r2SCAN+rVV10 run on KMgAs (P4/nmm) finished: formation energy from the elements = -0.85 eV atom⁻¹
r²SCAN run on Cd2AuMg (I4/mmm, no. 139) finished: modulus of rigidity = 15 GPa, E-modulus = 42 GPa
r²SCAN run on B2 CdO, (310) surface plane finished: work function = 4.92 eV
r2SCAN+rVV10 run on RbCdNO3Cl2 (P63/mmc, no. 194) finished: theoretical density = 3.19 g/cm^3, E_hull (compound itself excluded from the hull) = 22 meV/atom, atomisation energy per atom = 3.48 eV atom⁻¹
r²SCAN run on Ti2Ba2O5 (P4/mmm, no. 123), (211) surface plane finished: ionization potential = 2.33 eV
r²SCAN run on Ga2Zr2Sc (P4/mbm, no. 127) finished: net magnetic moment μ = 0.21 Bohr magnetons per atom
the study of doping limits (r2SCAN, against HSE06's band edges) run on AlGa3N4 (Pm, no. 6) finished: n-type doping limit below the conduction band minimum = -0.84 eV, p-type Fermi level limit above Ev = 0.29 eV
r²SCAN run on GeMoO4 (C2/m, no. 12), (31-1) surface plane finished: surface energy γ = 1.10 J m-2